DFT results

| Crystal | Symmetry | System | Functional | Remark | Result |
|---|---|---|---|---|---|
| Hf4Ti2SiGe3 | Amm2 | +1.2% uniaxial strain along [100] | DFT (r2SCAN) | - | average volume per atom 17.8 Å³ per atom |
| hexachlorobenzene (C$_{6}$Cl$_{6}$) | - | ε$_{biax}$ = +1% in the (100) plane, all other strains zero | DFT (LDA) | doubtful | harmonic average of the effective mass of holes over crystal directions 3.585 m0 |
| SnHg$_{3}$Se$_{4}$ | No. 121 | +2% axial strain along [100] at fixed cross-section | DFT (r2SCAN) | - | strain energy 1.884 meV atom⁻¹; uniaxial tensile stress (negative in compression) 0.997 GPa |
| RuFe3Al4 | P4/mmm | - | DFT (PBEsol) | - | average DOS within approximately ±0.2 eV of the Fermi level 1.000 states/eV per atom; spin polarisation near the Fermi level -59.24 %; isotropic shear modulus μ (Hill approximation) 108.1 GPa; Hill Young's modulus E$_{H}$ 272.9 GPa; C$_{11}$ 281.2 GPa; C$_{12}$ 131.9 GPa |
| Sc6RuS2 | P-62m | - | MACE-MPA-0 (machine-learned potential) | - | isotropic shear modulus μ (Hill approximation) 27.91 GPa; Hill Young's modulus E$_{H}$ 75.14 GPa; C$_{11}$ 108.3 GPa; C$_{12}$ 81.74 GPa; C$_{13}$ 64.50 GPa; C$_{33}$ 98.95 GPa |
| K$_{2}$CdSiTe$_{4}$ | No. 42 | (010) in-plane biaxial strain of +1.5% | hybrid DFT (HSE06) | doubtful | CBM effective mass 0.63 m0 |
| CaPbCu$_{4}$O$_{6}$ | No. 11 | - | DFT (r2SCAN) | doubtful: the k-mesh, or the interpolation on it, may be too coarse | bulk elastic modulus 68 GPa |
| PtCd$_{4}$ | No. 68 | - | hybrid DFT (HSE06) | - | calculated energy gap 0.00 eV |